Calculated properties

Calculations on Li2Bi2O2SSe (P4mm) with r2SCAN meta-GGA (remark: doubtful) yield a hole eff. mass (directional harmonic avg.) of 0.789 m_0.

With DFT (PBEsol), we obtain for Zn₃Si₂GeP₆ (C2) a hole eff. mass (directional harmonic avg.) of 0.237 m_0, an arithmetic mean of the Voigt and Reuss shear moduli of 52.59 GPa, a Young's modulus (Voigt–Reuss–Hill average) of 132.0 GPa, a highest phonon frequency at q = 0 for the cell used in the calculation of 487.3 cm⁻¹, a ZnGeP₂–ZnSiP₂ mixing energy (P4̄m2 endmembers as reference) of -0.478 meV atom⁻¹ and a ν_VRH of 0.255.

Calculations on Y₃LuO₆ (P3m1) with r2SCAN meta-GGA yield a hole eff. mass (directional harmonic avg.) of 1.009 m_0.

Calculations on Li₃WO₃F₃ (R3) with AK13 yield a hole eff. mass (directional harmonic avg.) of 4.686 m_0.

With MGGAC, we obtain for As₂S₂Te (R3m) a hole eff. mass (directional harmonic avg.) of 0.437 m_0.

With r²SCAN+rVV10, we obtain for Ag₈SF₆ (R3̄) (remark: doubtful: the gap is so narrow that the bands may be inverted) a hole eff. mass (directional harmonic avg.) of 1.193 m_0.

Calculations on LiSbSe₂ (R3̄m) with DFT-LDA yield a hole eff. mass (directional harmonic avg.) of 0.667 m_0.

With TASK, we obtain for Al3PAs2 (Imm2) a hole eff. mass (directional harmonic avg.) of 0.327 m_0.